With DD-RSH-CAM, we obtain for O on Te's site in alpha-As2Te3 in C2/m (on the 4i site with 3 As neighbours at a mean 2.82 Å) (remark: this charge state isn't settled) a nearest-neighbour O–As distance, charge state 0 of 1.67 angstrom, a displacement of O from the lattice site in charge state 0 of 0.84 angstrom, a nearest-neighbour O–As distance, charge state -2 of 1.66 angstrom and a displacement of O from the lattice site in charge state -2 of 0.66 angstrom.

With r²SCAN+rVV10, we obtain for an oxygen-for-selenium substitution (O$_{\mathrm{Se}}$) in monoclinic arsenic selenide (site 4e (2 × As, mean bond length 2.41 Å)) a nearest-neighbour O–As distance, charge state 0 of 1.80 angstrom, a displacement of O from the lattice site in charge state 0 of 0.64 angstrom, a nearest-neighbour O–As distance, charge state -2 of 1.77 angstrom and a displacement of O from the lattice site in charge state -2 of 0.68 angstrom.